compound, symmetry, system, functional, remark, result
BW2, "I4/mcm, tetragonal", "lead at the tungsten position (Pb_{W}), doped with 6.25% lead", r²SCAN, -, density of states within about 0.4 eV of the Fermi level 0.472 states/eV per atom
AlMg6O8, "Fm-3m, cubic", "neutral vacant oxygen site (Va_{O}) (5-fold site), supercell size: 60 atoms", AM05, -, density of states within about 0.4 eV of the Fermi level 0.480 states/eV per atom
Hf2NiZr, "P4/mmm, tetragonal", "gold at the nickel position (Au_{Ni}), 1 in every 8 substituted", PBEsol, -, density of states within about 0.4 eV of the Fermi level 0.895 states/eV per atom
Ag4HfMg5, "P4/mmm, tetragonal", "neutral vacant hafnium site (Va_{Hf}), supercell size: 40 atoms", r²SCAN, -, density of states within about 0.4 eV of the Fermi level 0.409 states/eV per atom
AlCuScZn, "F-43m, cubic", -, r²SCAN, -, density of states within about 0.4 eV of the Fermi level 0.281 states/eV per atom
CGe14Sn, "P3m1, trigonal", "neutral carbon self-interstitial (C_{i}), supercell size: 48 atoms", r²SCAN, -, density of states within about 0.4 eV of the Fermi level 0.082 states/eV per atom
Hf3Ta2S3Se7, P3m1, -, vdW-DF2, -, density of states within about 0.4 eV of the Fermi level 0.338 states/eV per atom
Au3CuZr2, "P4mm, tetragonal", -, r²SCAN, -, density of states within about 0.4 eV of the Fermi level 0.502 states/eV per atom
CrMo2N2Ta, "P4mm, tetragonal", "tungsten at the tantalum position (W_{Ta}), 1 in every 4 substituted", PBEsol, -, density of states within about 0.4 eV of the Fermi level 0.520 states/eV per atom; spin polarisation near the Fermi level 24.04 %; net spin moment of the cell 6.529 μB; largest spin moment on one atom 1.742 μB
Ba4MgIn, P4/mmm, "neutral Ba vacancy (4-fold site), 24-atom cell", HSE03, -, density of states within about 0.4 eV of the Fermi level 1.007 states/eV per atom
B12BaY, "Fm-3m, cubic", "lanthanum at the barium position (La_{Ba}), 1 in every 4 substituted", PBEsol, -, density of states within about 0.4 eV of the Fermi level 0.095 states/eV per atom
Ba2Fe3O8Y, "P4/mmm, tetragonal", "bromine at the oxygen position (Br_{O}) (site 1 of 3), doped with 12.5% bromine", r2SCAN+rVV10, not the ground state, density of states within about 0.4 eV of the Fermi level 0.128 states/eV per atom; spin polarisation near the Fermi level -70.56 %; net spin moment of the cell 13.98 μB; largest spin moment on one atom 3.834 μB
SiTaTe, "P4/nmm, tetragonal", "neutral silicon antisite on the tantalum site (Si_{Ta}), supercell size: 24 atoms", LDA, -, density of states within about 0.4 eV of the Fermi level 0.406 states/eV per atom
P2Se4Zr5, "C2/m, monoclinic", -, r²SCAN, -, density of states within about 0.4 eV of the Fermi level 0.327 states/eV per atom
HfMoN4Zr2, "P3m1, trigonal", "neutral nitrogen self-interstitial (N_{i}), supercell size: 32 atoms", r2SCAN+SOC, -, density of states within about 0.4 eV of the Fermi level 0.331 states/eV per atom
C3NS3Sc8, "R-3m, rhombohedral", -, HSE06, "doubtful: the average over energy may be far from the value at the Fermi level itself, and can even change the other way", density of states within about 0.4 eV of the Fermi level 0.207 states/eV per atom